{"formula": "Y-Pt-In compound Y2Pt2In", "sg": "P4/mbm, no. 127", "case": "(001) in-plane biaxial strain of -1.5%", "xc": "HSE06", "average in-plane stress (tensile positive) [GPa]": -2.330}
{"formula": "Nb3SnC (niobium tin carbide)", "sg": "Cmcm, no. 63", "case": "+3% biaxial (100) strain at constant perpendicular cell length", "xc": "r²SCAN", "average in-plane stress (tensile positive) [GPa]": 9.727}
{"formula": "scheelite LuNbO4", "case": "+2.4% biaxial (001) strain at constant perpendicular cell length", "xc": "r²SCAN", "average in-plane stress (tensile positive) [GPa]": 8.811}
{"formula": "HfCoGe (hafnium cobalt germanide)", "sg": "Pnma, no. 62", "case": "+2.4% biaxial (001) strain at constant perpendicular cell length", "xc": "r²SCAN", "average in-plane stress (tensile positive) [GPa]": 8.256}
{"formula": "Ta-Nb compound TaNb9", "sg": "P4/mmm, no. 123", "case": "+2% biaxial (001) strain at constant perpendicular cell length", "xc": "PBEsol", "average in-plane stress (tensile positive) [GPa]": 7.342}
{"formula": "In2AlN2As", "sg": "P3m1", "case": "+2% biaxial strain in the (0001) plane", "xc": "PBEsol", "average in-plane stress (tensile positive) [GPa]": 3.410}
{"formula": "Y-Zr-Ir compound Y2ZrIr3", "sg": "P4/mmm, no. 123", "case": "(001) in-plane biaxial strain of +2%", "xc": "r²SCAN", "average in-plane stress (tensile positive) [GPa]": 4.166}
{"formula": "BaNiO2 (barium nickel oxide)", "sg": "Cmcm, no. 63", "case": "+2.4% biaxial (100) strain at constant perpendicular cell length", "xc": "r²SCAN", "average in-plane stress (tensile positive) [GPa]": 4.498}
{"formula": "Ba3IrO6 (barium iridium oxide)", "sg": "C2/m, no. 12", "case": "(010) in-plane biaxial strain of +2.4%", "xc": "HSE06", "average in-plane stress (tensile positive) [GPa]": 3.119}
{"formula": "Cr-Fe compound Cr3Fe", "sg": "Cmcm, no. 63", "case": "(001) in-plane biaxial strain of -2.4%", "xc": "r²SCAN", "average in-plane stress (tensile positive) [GPa]": -11.13}
{"formula": "SnSi3O8", "sg": "C2, no. 5", "case": "(001) in-plane biaxial strain of +3%", "xc": "PBEsol", "average in-plane stress (tensile positive) [GPa]": 0.755}
{"formula": "NbCoSe2 (niobium cobalt selenide)", "sg": "P-4m2, no. 115", "case": "(001) in-plane biaxial strain of +1.2%", "xc": "r²SCAN+rVV10", "average in-plane stress (tensile positive) [GPa]": 1.652}
{"formula": "Ag-Au-In compound Ag3Au3In2", "sg": "C2, no. 5", "case": "(001) in-plane biaxial strain of +1%", "xc": "r²SCAN", "average in-plane stress (tensile positive) [GPa]": 0.756}
{"formula": "USbBi", "sg": "P4/nmm, no. 129", "case": "(100) in-plane biaxial strain of +3.6%", "xc": "r²SCAN", "average in-plane stress (tensile positive) [GPa]": 2.527}
{"formula": "WMo3Se3Te5", "sg": "P3m1, no. 156", "case": "(0001) in-plane biaxial strain of -3%", "xc": "rev-vdW-DF2", "average in-plane stress (tensile positive) [GPa]": -5.847}
{"formula": "MnFeRhGe (manganese iron rhodium germanide)", "sg": "F-43m, no. 216", "case": "-2.4% biaxial (111) strain at constant perpendicular cell length", "xc": "r²SCAN", "average in-plane stress (tensile positive) [GPa]": -13.31}